* Sc3Au2Zn4 in C2/m: MACE-MPA-0 (machine-learned potential) volume 18.1 Å³/atom
* Sb2OS2 in Cmc21, (110) surface, 3.7 Å film: r2SCAN meta-GGA ionization energy 5.88 eV
* LaCu₂Zn₄ in I4/mmm: MS-B86bl (remark: doubtful: it includes the strain energy of another functional's geometry) energy of formation -0.21 eV/atom
* Cs₃TaO₄ (100) in I4̄2m, 15.3 Å thick layer: DFT (PBEsol) electron affinity 1.96 eV
* Cd2HgSe3 in Cm: TM computed widest gap near the Fermi level 0.235 eV, computed gap between filled and empty levels 0.235 eV
* LiWF₆ in Fm3̄m, substitutional Mg impurity at the Li site (MgLi), 1 of 4 replaced: r2SCAN meta-GGA (remark: doubtful: the average over energy may be far from the value at the Fermi level itself, and can even change the other way) density of states within about 0.4 eV of the Fermi level 0.917 states/eV per atom
* Mg3BN3 in P4/mmm, neutral Mg vacancy (5-fold site), 56-atom cell, from the pure elements: DFT (PBEsol) (remark: doubtful) defect formation energy 3.16 eV
* CdBiS₂Cl (100) in C2/m, 12.7 Å thick layer: HSE06 hybrid DFT electron affinity 3.96 eV
* HfW2TiO8 in Immm, (001) surface, 10.3 Å film: r2SCAN meta-GGA density of states within about 0.2 eV of the Fermi level 0.447 states/eV per atom
* FeCo₂Ga in Fm3̄m, substitutional Zn impurity at the Co site (ZnCo), 25% Zn doping: r2SCAN meta-GGA density of states within about 0.4 eV of the Fermi level 0.379 states/eV per atom, spin polarisation near the Fermi level -17.62 %, net spin moment of the cell 9.826 μB, largest spin moment on one atom 2.920 μB
* ZrTiSn₂Se₈ in P3m1, neutral vacant Se site (VSe) (site 8 of 8), 48-atom simulation cell, with respect to the elemental phases: rVV10 defect formation energy 3.22 eV
* Na₂MnSiO₄ in Pc, substitutional Li impurity at the Na site (LiNa) (site 1 of 2), 1 of 8 replaced: PBEsol+DMFT largest lasting moment of a d shell in the paramagnet 4.833 μB, largest instantaneous moment of a d shell 4.850 μB